* silicon at the Σ19 (331)[11̄0] symmetric tilt grain boundary in face-centered cubic copper, solute concentration at the boundary of 1 atom/1.11 nm²: DFT-PBEsol (remark: the same calculation in r2SCAN missed its lab check) E_seg at the most favorable segregation site, relative to a substitutional site in bulk Cu (negative if bound) -0.21 eV